DFT results

r2SCAN run on amorphous Ga-Zn-O with Ga:Zn = 2:1, Ga atom (bonded to 4 O; 3.27 Å from the defect) at an O vacancy (charge +2; the missing O was bonded to 3 Ga; nearest metals Ga at 2.2 Å, Ga at 2.2 Å, Ga at 2.8 Å, Ga at 3.3 Å and Zn at 3.4 Å) (remark: such values missed their lab check; a learned potential made the glass; includes a lasting rearrangement of the glass) finished: quadrupole coupling C_Q of ⁷¹Ga = 19.1 MHz, field-gradient asymmetry η = 0.66
rev-vdW-DF2 run on substitutional Si impurity at a lattice site 4.4 Å beneath the (111) surface of Ir (remark: this method missed its lab check on pure metals) finished: substitution energy (Si taken from solid Si, Ir returned to solid Ir) = -0.18 eV
optB88-vdW//r2SCAN+rVV10 run on clean cobalt (0001) surface, reaction [C2H5O]* + MoO2Cl2 → Cl* + [C2H5O]MoO2Cl at a full inhibitor layer of ethanol (bound by EtOH → C2H5O* + ½ H2; 5.4 per nm²), cell footprint 1.47 nm² (remark: not checked against measurements; the separated products may be too high) finished: reaction energy (from the separated reactants to the separated products) = -0.13 eV
r2SCAN+rVV10 run on polar orthorhombic (space group No. 29) Hf0.5Zr0.5O2 co-substituted with Al (6.25% of cation sites) and Ge (3.12% of cation sites) plus compensating O-site vacancies (1.56% of O sites), zero pressure, single Zr15Hf14Al2GeO63 SQS realization, uniform (no nucleation or domain walls) switching via Pbcm with through-plane O displacement past the cations (remark: not checked against measurements) finished: switching barrier = 163.1 meV per formula unit, energy of the reversed state relative to the start, with the dopants left in place = 14.0 meV per formula unit, spontaneous polarization (half the charge switched along c) = 79.3 μC/cm²
r2SCAN ΔSCF run on amorphous InGaZnO4 quenched at 3 K/ps, O atom (neighbours Zn at 1.88 Å (which has 4 O), Ga at 1.93 Å (5 O), Zn at 1.93 Å (4 O)), quenched structure 3, no defects (remark: not checked against measurements; a learned potential made the glass) finished: core-level O 1s binding-energy shift (relative to its element's mean in the defect-free film) = -0.42 eV
HSE06-D3(BJ)//r2SCAN+rVV10 run on clean Si0.75Ge0.25(001)-(2×1) surface, pseudomorphically strained to Si (−1.0% strain), reaction PH3(g) → PH2* + H* (dissociative adsorption; PH2 goes to the Si atom and H to the Ge atom) at the two atoms of one dimer (bare Si and bare Ge), cell cross-section 2.36 nm² parallel to the surface (remark: r2SCAN+rVV10 missed its lab check on barriers; one random arrangement of the alloy) finished: activation barrier (from the adsorbed state) = 1.00 eV, transition-state energy (relative to the separated reactants) = -0.41 eV, reverse barrier = 1.53 eV
r2SCAN+rVV10 run on w-AlN(0001) capacitor (W(111) electrodes, shorted, V = 0), 8 cation planes thick, bcc W strained to fit the film, abrupt single-domain model, planes counted from the interface that the polarization points away from (remark: not checked against measurements) finished: density of states at the Fermi level in cation plane 7 = 0.0046 per eV per cation, density of states at the Fermi level in cation plane 8 = 0.027 per eV per cation
HSE06-D3(BJ)//r2SCAN+rVV10 run on Si(100)-(2×1), with one Cl on each dimer atom, AsH3 adsorbed, 1.18 nm² cell (remark: not checked against measurements) finished: molecular adsorption energy (negative if bound) = -0.20 eV
r2SCAN+rVV10 run on SiBr4 on an otherwise clean Mo(110) surface, coverage 0.89 per nm², reacted: split into SiBr (on Mo) and 3 × Br (on Mo), 3 Br-Si bonds opened finished: shortest bond from adsorbate Si to surface Mo = 2.44 Å, shortest bond from adsorbate Br to surface Mo = 2.65 Å
r2SCAN+rVV10 run on α-cristobalite SiO2(101) surface with 4.9 single silanol groups per nm², gain peak (mostly the bend of CH bonded to two C and Hf) in the infrared difference spectrum (after less before, reacting groups only, field normal to the surface, 20 cm-1 line width) of the step O-H* + Hf(MeCp)2Me(OMe) → O-Hf(MeCp)2(OMe)* + CH4, cell covering 1.6 square nanometres (remark: such values missed their lab check in r2SCAN+rVV10; the product may have lower forms) finished: harmonic wavenumber = 1253 cm-1
HSE06 run on ferroelectric orthorhombic hafnia, Ta replacing Hf (Ta_Hf), spin magnetic moments of 0 and 1 μB in charge states +1 and 0, respectively (remark: such values missed their lab check) finished: emission width at 0 K (hole capture at charge 0) = 0.54 eV
r2SCAN run on Ru interstitial in a-Si3N4, net charge +3, mean of per-cell minimum-energy sites (remark: this method missed its lab check; a learned potential made the glass; the guest binds to a flaw of the glass in some cells) finished: distance from Ru to its nearest atom = 2.00 Å
harmonic transition-state theory on optB88-vdW//rev-vdW-DF2 run on the reaction AlClI2* → AlI2* + Cl* on Al/Rh-terminated RhAl(110) (remark: the same calculation in rev-vdW-DF2 missed its lab check on barriers; a pose with a barely broken bond is lower; the saddle has no imaginary mode on a rigid slab) finished: log10 of the forward rate constant in s⁻¹ (200 °C) = 10.8, log10 of the forward rate constant in s⁻¹ (300 °C) = 11.0, log10 of the forward rate constant in s⁻¹ (400 °C) = 11.2, log10 of the backward rate constant in s⁻¹ (300 °C, per site at unit coverages) = 11.9
transition-state theory on r2SCAN+rVV10 run on clean (100)-oriented TiN surface, MoO2Cl2 adsorbed on a full inhibitor layer of ethanethiol (bound by EtSH → C2H5S* + ½ H2; 5.0 per nm²), less one molecule per cell,, cell footprint 1.78 nm² (remark: not checked against measurements; its electronic state is in doubt; the inhibitors move aside, over an unknown barrier; with estimated vibrations) finished: Arrhenius activation energy of molecular desorption (400 °C) = 3.08 eV, log10 of the prefactor of molecular desorption in s⁻¹ (400 °C) = 19.1, log10 of the rate constant of molecular desorption in s⁻¹ (250 °C) = -10.6, log10 of the rate constant of molecular desorption in s⁻¹ (400 °C) = -3.9, log10 of the rate constant of molecular desorption in s⁻¹ (550 °C) = 0.2
r2SCAN run on copper (space group Fm-3m), substitutional Si-F pair (both on Cu sites), 108 atoms in the defect-free supercell (remark: not checked against measurements; only an order of magnitude, with no vibrational entropy) finished: log10 of the equilibrium pairing constant (the pairs' concentration over the product of the lone atoms', all per host atom, in dilute solution at 100 °C) = 1.5, log10 of the equilibrium pairing constant (the pairs' concentration over the product of the lone atoms', all per host atom, in dilute solution at 400 °C) = 0.8
transition-state theory on HSE06-D3(BJ)//r2SCAN+rVV10 with a CCSD(T) cluster correction run on otherwise hydrogen-covered silicon (110) surface, reaction SiH2Cl2(g) → SiH2Cl* + Cl* (dissociative adsorption; SiH2Cl goes to the Ge atom and Cl to the Si atom) at two bonded surface atoms (bare Si and bare Ge), cell cross-section 1.25 nm² parallel to the surface (remark: r2SCAN+rVV10 missed its lab check on barriers) finished: log10 of the rate constant of crossing the barrier in s⁻¹ (from the adsorbed state, 800 °C) = 10.4, log10 of the rate constant of crossing the barrier in s⁻¹ (from the adsorbed state, 1000 °C) = 10.6
B2GP-PLYP-D3(BJ)//ωB97X-D3(BJ) run on electron-induced dipolar dissociation of gaseous Zr(SH)3 into Zr(SH)2⁺ and SH⁻ (remark: not checked against measurements) finished: thermochemical threshold energy at 0 K = 8.62 eV
r2SCAN-D4//ωB97X-D3(BJ) run on gas-phase dissociative ionization e⁻ + Ga(CH2Ph)Cl2 → Ga(CH2Ph)Cl⁺ + Cl + 2 e⁻ (remark: not checked against measurements) finished: thermochemical threshold energy at 0 K = 11.07 eV
PBEsol + Landauer transport run on O-decorated (10-12)[1-210] symmetric tilt grain boundary in hcp Ru, at interstitial sites, 5.84 atoms nm⁻² of solute (remark: the same calculation in r2SCAN missed its lab check on pure metals' clean boundaries) finished: specific resistance added to the clean boundary's = 0.193 fΩ m², specific resistance = 0.736 fΩ m², mean electron reflection probability = 56.1 %, Landauer conductance per area = 0.7615 ×10¹⁵ S/m²
transition-state theory on optB88-vdW//r2SCAN+rVV10 run on amorphous Al2O3 with 7.2 OH per nm², reaction CH3S* + H* → MeSH at a full inhibitor layer of methanethiol (bound by MeSH + OH* → CH3S* + H2O; 4.5 per nm²), 1.11 nm² cell (remark: r2SCAN+rVV10 missed its lab check on layers' densities and losses; an unconfirmed saddle; one patch of a glass that a learned potential made; the slab has a lower form; with estimated vibrations) finished: Arrhenius activation energy of the forward reaction (250 °C) = 0.95 eV, log10 of the rate constant of the forward reaction in s⁻¹ (250 °C) = 4.3, log10 of the reverse rate constant in s⁻¹ (250 °C) = 11.5
PBEsol + transition-state theory with r2SCAN vibrations run on titanium trialuminide (space group I4/mmm), V_Al-V_Ti divacancy, Al3Ti-type structure (remark: the same calculation in r2SCAN missed its lab check on diffusion in compounds) finished: log10 of the defect's own diffusion coefficient in cm²/s at 300 °C (in the basal plane) = -13.6
ωB97M-V//ωB97X-D3(BJ) run on gas-phase dissociation isoprene → CH2CHCCH2 + CH3, parent molecule: 2-methyl-1,3-butadiene (remark: not checked against measurements) finished: bond dissociation energy at 0 K = 3.82 eV
PBEsol run on rutile TiO2/ZrO2 (001) superlattice, 1 and 3 cation planes in turn, stress-free, space group Cmmm, the ideal rutile cell's axes a ≤ b (remark: the same calculation in PBEsol on the r2SCAN+rVV10 structure missed its lab check) finished: optical permittivity along a = 5.49, optical permittivity along b = 5.49, optical permittivity along c = 6.21
ωB97M-V//ωB97X-D3(BJ) run on the gas-phase ion-pair formation e⁻ + BOF2 → BOF⁺ + F⁻ + e⁻ (remark: not checked against measurements) finished: thermochemical threshold energy at 0 K = 12.73 eV
r2SCAN run on amorphous In-Zn oxide (In:Zn = 1:1), H atom (neighbours In at 1.80 Å (which has 4 O), In at 1.82 Å (5 O); nearest O at 2.53 and 2.58 Å; H at 2.25 Å) at an O vacancy holding two H (charge 0; as two H on metals; the missing O was bonded to 4 In; nearest metals In at 2.1 Å, In at 2.2 Å, In at 2.2 Å, In at 2.3 Å and Zn at 3.5 Å) (remark: such values missed their lab check, which had only other elements; a learned potential made the glass) finished: quadrupole coupling C_Q of ²H = 0.091 MHz, field-gradient asymmetry η = 0.01
HSE06 on r2SCAN+rVV10 geometries run on rock salt Al0.67Sc0.33N with Zn on 18.8% of the cation sites and compensating vacancies on 6.25% of the N sites, stress-free, one quasi-random Al23Sc16Zn9N45 cell (remark: the same calculation in r2SCAN+rVV10 missed its lab check) finished: energy relative to the wurtzite phase = 73.3 meV per formula unit
r2SCAN run on the rock-salt TiC(001) / fcc Ir(111) junction, listed from the bottom up, matched at 11:16 surface cells, strained by up to 1%, each crystal's close-packed rows turned from the last one's by 4° (remark: this method missed its lab check; an idealized interface) finished: work of adhesion (between the lower TiC and the upper Ir) = 2.94 J/m²
PBE0-D3(BJ)//ωB97X-D3(BJ) run on gas-phase dissociation Ru(allyl)I(CO)2 → RuI(CO)2 + allyl (remark: not checked against measurements) finished: bond dissociation energy at 0 K = 2.37 eV
r2SCAN+rVV10 run on Zn/Zr co-substituted wurtzite GaN with cation-site fractions of 8.33% Zn and 8.33% Zr, (0001) film, biaxial strain ε = 0%, one quasi-random cation arrangement in a Ga40Zn4Zr4N48 cell finished: effective coordination number of N = 3.9, mean bond length of N = 1.963 Å
B2GP-PLYP-D3(BJ)//ωB97X-D3(BJ) run on gas-phase dissociation Rh(C5Me5)(C2H4) → Rh(C5Me5) + C2H4 (remark: not checked against measurements) finished: bond dissociation energy at 0 K = 2.44 eV
r2SCAN-D4//ωB97X-D3(BJ) run on gaseous Mo(cod)(CO)3, name: tricarbonyl(1,5-cyclooctadiene)molybdenum (remark: not checked against measurements) finished: vertical ionization energy = 7.20 eV, adiabatic ionization energy = 7.06 eV, vertical electron affinity = 1.23 eV, adiabatic electron affinity = 1.51 eV, anion vertical detachment energy = 1.79 eV
r2SCAN+rVV10 run on polar orthorhombic (Pca21) HfO2 with Ba on 9.38% of the cation sites and compensating vacancies on 4.69% of the O sites, stress-free, one quasi-random Hf29Ba3O61 cell (remark: a more distorted form of the stress-free polar phase is lower) finished: density = 9.954 g/cm³, effective polar phonon frequency = 286 cm-1